{"formula": "Na2AlGaS4", "sg": "I-4", "xc": "DFT (r2SCAN)", "remark": "without LO-TO splitting", "ω_max(Γ) [cm⁻¹]": 451}
{"formula": "TaRh", "sg": "No. 123", "xc": "DFT (r2SCAN)", "C13 [GPa]": 190.2, "C33 [GPa]": 418.8, "C44 [GPa]": 114.6, "Poisson's ratio ν_H in the Hill approximation": 0.347, "longitudinal wave velocity of the polycrystalline aggregate [km s⁻¹]": 4.980, "polycrystalline transverse sound velocity [km s⁻¹]": 2.410}